crystal, symmetry, functional, result
PbNb(PO4)2, C2/m, r2SCAN shifted to the HSE06 gap, refractive index at long wavelengths 1.85; electronic permittivity 3.42; refractive index at 589 nm 1.90; birefringence at long wavelengths 0.078; birefringence at 589 nm 0.077; onset of direct absorption at 1 per μm 2.90 eV
ordered Rb0.5Li0.5F, "C2/c, #15", r2SCAN shifted to the HSE06 gap, refractive index at long wavelengths 1.41; electronic permittivity 1.99; refractive index at 589 nm 1.42; birefringence at long wavelengths 0.006; birefringence at 589 nm 0.006; Abbe number 100
MgBiLiF6, "P-31c, #163", r2SCAN shifted to the HSE06 gap, refractive index at long wavelengths 1.59; electronic permittivity 2.52; refractive index at 589 nm 1.61; birefringence at long wavelengths 0.008; birefringence at 589 nm 0.008; Abbe number 47
TcK2OCl5, "Pnma, #62", r2SCAN+rVV10 shifted to the HSE06 gap, refractive index at long wavelengths 1.88; electronic permittivity 3.53; refractive index at 589 nm 1.96; birefringence at long wavelengths 0.018; birefringence at 589 nm 0.012; onset of direct absorption at 1 per μm 2.32 eV
C4H12N10O8, "P-1, #2", r2SCAN+rVV10 shifted to the HSE06 gap, refractive index at long wavelengths 1.88; electronic permittivity 3.55; refractive index at 589 nm 2.12; birefringence at long wavelengths 0.759; birefringence at 589 nm 1.247; onset of direct absorption at 1 per μm 2.72 eV
BiPbNaS3, "P2_1/m, #11", r2SCAN+rVV10 shifted to the HSE06 gap, refractive index at long wavelengths 3.11; electronic permittivity 9.70; refractive index at 589 nm 3.63; birefringence at long wavelengths 0.120; birefringence at 589 nm 0.202; onset of direct absorption at 1 per μm 2.15 eV
BaCaZnS3, Cmcm, r2SCAN shifted to the HSE06 gap, refractive index at long wavelengths 2.20; electronic permittivity 4.82; refractive index at 589 nm 2.28; birefringence at long wavelengths 0.028; birefringence at 589 nm 0.032; Abbe number 19
ZnSr2Te2F2, "P-4m2, #115", r2SCAN shifted to the HSE06 gap, refractive index at long wavelengths 2.31; electronic permittivity 5.33; refractive index at 589 nm 2.46; birefringence at long wavelengths 0.096; birefringence at 589 nm 0.143; onset of direct absorption at 1 per μm 2.85 eV
BaTeO4, Pbcn, r2SCAN shifted to the HSE06 gap, refractive index at long wavelengths 1.77; electronic permittivity 3.15; refractive index at 589 nm 1.80; birefringence at long wavelengths 0.026; birefringence at 589 nm 0.029; Abbe number 41
C7H13Cl2Mo2NO6, P-1, r2SCAN+rVV10 shifted to the HSE06 gap, refractive index at long wavelengths 1.88; electronic permittivity 3.54; refractive index at 589 nm 1.94; birefringence at long wavelengths 0.281; birefringence at 589 nm 0.351; Abbe number 17
CuKHF6, "P1, #1", r2SCAN shifted to the HSE06 gap, refractive index at long wavelengths 1.73; electronic permittivity 2.99; refractive index at 589 nm 1.84; birefringence at long wavelengths 0.179; birefringence at 589 nm 0.204; Abbe number 7.0
C11H15ClN4O2, P-1, r2SCAN+rVV10 shifted to the HSE06 gap, refractive index at long wavelengths 1.82; electronic permittivity 3.32; refractive index at 589 nm 1.92; birefringence at long wavelengths 0.510; birefringence at 589 nm 0.710; onset of direct absorption at 1 per μm 3.10 eV
NbSrO2N, "I4cm, #108", r2SCAN shifted to the HSE06 gap, refractive index at long wavelengths 2.29; electronic permittivity 5.23; refractive index at 589 nm 2.37; birefringence at long wavelengths 0.281; birefringence at 589 nm 0.312; Abbe number 21
BaTeCl6, "C2/m, #12", r2SCAN shifted to the HSE06 gap + spin-orbit coupling, refractive index at long wavelengths 2.23; electronic permittivity 4.97; refractive index at 589 nm 2.47; birefringence at long wavelengths 0.172; birefringence at 589 nm 0.205; onset of direct absorption at 1 per μm 2.45 eV
Fe2SrF6, "C2/m, #12", r2SCAN+U shifted to the HSE06 gap, refractive index at long wavelengths 1.46; electronic permittivity 2.14; refractive index at 589 nm 1.47; birefringence at long wavelengths 0.014; birefringence at 589 nm 0.014; Abbe number 68
SnK2As2Se6, "P-3, #147", r2SCAN+rVV10 shifted to the HSE06 gap, refractive index at long wavelengths 2.71; electronic permittivity 7.32; refractive index at 589 nm 2.98; birefringence at long wavelengths 0.475; birefringence at 589 nm 0.626; onset of direct absorption at 1 per μm 1.69 eV
Pb4AtBr7, P3m1, r2SCAN shifted to the HSE06 gap + spin-orbit coupling, refractive index at long wavelengths 2.38; electronic permittivity 5.65; refractive index at 589 nm 2.66; birefringence at long wavelengths 0.131; birefringence at 589 nm 0.257; onset of direct absorption at 1 per μm 1.90 eV
BaAg2CrS4, I222, r2SCAN shifted to the HSE06 gap, refractive index at long wavelengths 2.96; electronic permittivity 8.77; refractive index at 589 nm 2.72; birefringence at long wavelengths 0.278; birefringence at 589 nm 0.252; onset of direct absorption at 1 per μm 0.83 eV
LiBaCeSe3, Cmcm, r2SCAN+rVV10 shifted to the HSE06 gap, refractive index at long wavelengths 2.18; electronic permittivity 4.75; refractive index at 589 nm 2.25; birefringence at long wavelengths 0.061; birefringence at 589 nm 0.069; onset of direct absorption at 1 per μm 3.64 eV
C3H5KO4, "P2_1/c, #14", r2SCAN+rVV10 shifted to the HSE06 gap, refractive index at long wavelengths 1.56; electronic permittivity 2.42; refractive index at 589 nm 1.57; birefringence at long wavelengths 0.116; birefringence at 589 nm 0.122; Abbe number 68
BaSrCa2Te4, P2/m, r2SCAN+rVV10 shifted to the HSE06 gap, refractive index at long wavelengths 2.39; electronic permittivity 5.72; refractive index at 589 nm 2.58; birefringence at long wavelengths 0.010; birefringence at 589 nm 0.018; onset of direct absorption at 1 per μm 3.03 eV
LiTaRuSi, F-43m, r2SCAN shifted to the HSE06 gap, refractive index at long wavelengths 4.20; electronic permittivity 17.7; refractive index at 589 nm 5.43; onset of direct absorption at 1 per μm 2.25 eV; calculated onset above band gap 1.12 eV; onset of direct absorption at 10 per μm 2.27 eV
WPO4F, "C2/c, #15", r2SCAN+U shifted to the HSE06 gap, refractive index at long wavelengths 1.81; electronic permittivity 3.28; refractive index at 589 nm 1.90; birefringence at long wavelengths 0.111; birefringence at 589 nm 0.148; onset of direct absorption at 1 per μm 2.20 eV
Ag2BiAlS4, Pmn21, r2SCAN shifted to the HSE06 gap, refractive index at long wavelengths 2.59; electronic permittivity 6.69; refractive index at 589 nm 2.86; birefringence at long wavelengths 0.293; birefringence at 589 nm 0.460; onset of direct absorption at 1 per μm 2.44 eV